First-principles data

With r2SCAN+U+rVV10, we obtain for RbMnZrF₇ (rubidium manganese zirconium fluoride) (Cmcm, orthorhombic) a crystal density of 4.05 g/cm3 and an E_hull (compound itself excluded from the hull) of 2 meV/atom.

Calculations on Hg3V2O6 (P21/c) with HSE06 yield a hole Fermi surface complexity factor (HSE06) of 7.5, a hole mass mh along the lowest-mass direction with the HSE06 hybrid functional of 0.31 mₑ, a min[E_VB1(k) − E_VB2(k)] for the top two valence bands near the VBM (HSE06) of 0.00 eV, an assured HSE06 complexity factor for holes of 7.5 and an assured hole density-of-states effective mass (HSE06) of 3.07 mₑ.

With r2SCAN+U, we obtain for NaMoO2 (P63mc) a ΔEf of -1.94 eV/atom.

With Boltzmann equation in r2SCAN+rVV10, we obtain for Cu₂WTe₄ (copper tungsten telluride) (I-42m, tetragonal) (temperature: 300) an average κL at 300 K (BTE, r2SCAN) of 3.51 W/m-K, a κ_lat along the lowest-conductivity axis (T = 300 K, r2SCAN+rVV10) of 1.34 W/m-K, a κL,max/κL,min at 300 K (r2SCAN, BTE) of 3.43, a mean phonon Γ/ω (r2SCAN+vdW, 300 K) of 0.9 % and a Wigner coherence term as a fraction of the total lattice thermal conductivity at 300 K (r2SCAN, Boltzmann transport) of 1.24 %.

With a fit to the RPA's screening (on r2SCAN's bands), we obtain for BeSiAsP (Pmm2) an inverse screening length of 1.26 Å⁻¹.

With r2SCAN+rVV10, we obtain for the (11-20) surface of In₃Al₂BiSb₄ (indium aluminum bismuth antimonide) (R3m, rhombohedral) an ionization potential of 4.79 eV.

With HSE06, we obtain for Lu₂SiPO₆N (Cm, monoclinic) a ΔEf of -2.91 eV/atom.

With r2SCAN, we obtain for the (1 0 0) surface of BAs₃O₆ (P2₁, monoclinic) a surface energy per unit area of 0.33 J/m^2.

Calculations on Ca₃LaO₄ (calcium lanthanum oxide) (I4₁32, cubic) with r2SCAN yield a bulk modulus of 118 GPa.

With optB86b-vdW, we obtain for beta-AuSe (C2/m) a ΔEf of -0.05 eV/atom. Measurements on AuSe (C2/m) find a formation enthalpy of -1.9 kcal/mol (α, 298 K).

Calculations on Pt₂TiO₆ (platinum titanium oxide) (P4₂/mnm, tetragonal) with r2SCAN+U yield a net magnetic moment μ of 0.00 Bohr magnetons per atom.

With PBEsol, we obtain for TiMo2C2 (R-3m) a logarithmic average phonon frequency ω_log of 28.8 meV, a defect-free London length λL of 42 nm, a coherence length ξ of the defect-free superconductor of 53 nm, a relative width of the superconducting gap distribution on the Fermi surface of 42 % and a product λ⟨ω²⟩ of EPC constant and mean square phonon frequency of 1241 meV².